Computed values

Formula; Case; Functional; Remark; Electron affinity [eV]
PtPdSe2S2; 2D sheet, +0.8% in-plane biaxial strain; PBE; doubtful: the cell may not be fully relaxed; 4.38
SnPtS2Se2; 2D sheet, +0.8% in-plane biaxial strain; PBE; -; 4.77
AlHO2; 2D sheet; HSEsol; -; 1.81
BiSbSTe2; 2D sheet; HSE06; -; 4.35
Bi3AsSe6; sheet, +1.2% uniaxial strain along a shortest lattice vector; r2SCAN; doubtful; 5.24
Mo2S3Se; 2D sheet; HSE03; doubtful; 4.19
W2MoS4Se2; 2D sheet, +2% in-plane biaxial strain; HSE06@PBE; doubtful; 3.97
ScGeBiTe4; 2D sheet; HSE06; doubtful; 4.83
Bi2Sb2Te3Se3; 2D sheet, -1.6% in-plane biaxial strain; HSE06@PBE; -; 4.52
SnGeS2Se2; 2D sheet; WC; -; 5.58
LiO4Br; sheet; revPBE; -; 4.20
CaCdCl4; 2D sheet, +3% in-plane uniaxial strain perpendicular to the shortest lattice vector; HSE06; -; 3.54